| Crystal | Symmetry | Case | Functional | Remark | Result |
|---|---|---|---|---|---|
| hexagonal-diamond Ge | P63/mmc | +0.75% biaxial strain in the (0001) plane | SevenNet-l3i5 (machine-learned potential) | - | E_strain 0.822 meV atom⁻¹; mean biaxial stress (tension positive) 0.724 GPa |
| titanium orthosilicate | C2 | (100) biaxial strain, ε = +1.5% | rigid-ion Morse (force field) | - | E_strain 0.677 meV atom⁻¹; mean biaxial stress (tension positive) 0.422 GPa |
| NaLaMn2O6 | P4/mmm | +0.8% uniaxial strain along [110] | MACE-MPA-0 (machine-learned potential) | not the ground state | E_strain 0.496 meV atom⁻¹; stress along the uniaxial loading direction (positive for tension) 1.735 GPa |
| beta-silver telluride | - | +1.6% biaxial strain parallel to (010), zero out-of-plane strain | PBE | - | E_strain 4.622 meV atom⁻¹; mean biaxial stress (tension positive) 1.911 GPa |
| zinc-blende ZnSe | F-43m | +3% biaxial strain in the (111) plane, other dimensions held | PBE+D3(BJ) | - | E_strain 16.96 meV atom⁻¹; mean biaxial stress (tension positive) 4.047 GPa |
| KBe2BO3F2 | R-3c | -1.2% uniaxial strain along [0001] | PBEsol | - | E_strain 0.260 meV atom⁻¹; stress along the uniaxial loading direction (positive for tension) -0.299 GPa |
| SiGe₂N₄ | P2₁/m | +1.5% biaxial strain parallel to (001), zero out-of-plane strain | LDA | - | E_strain 7.751 meV atom⁻¹; mean biaxial stress (tension positive) 7.119 GPa |
| lanthanum lead tin oxide La₂PbSnO₆ | R-3 | (0001) biaxial strain, ε = -1% | MACE-MPA-0+D3(BJ) (machine-learned potential) | - | E_strain 2.518 meV atom⁻¹; mean biaxial stress (tension positive) -2.505 GPa |